First-principles data

Mo(CH₃)Cl₄/Mo(321) was studied in rev-vdW-DF2 (remark: some starts fell apart, so it may be short-lived), where its nearest-neighbour distance from adsorbate Mo to surface Mo equals 2.56 angstrom, its minimum bond length from adsorbed-species chlorine to surface molybdenum equals 2.40 angstrom, its Mo-C bond length of the adsorbed species equals 2.20 angstrom, its C-H bond length of the adsorbed species equals 1.10 angstrom and its maximum Mo-Cl bond length within the adsorbate equals 2.66 angstrom.